Computed values

CuCs5O2Te (P4/mmm), at 0.5 gigapascals by LDA+U -> volume 33.7 Å³/atom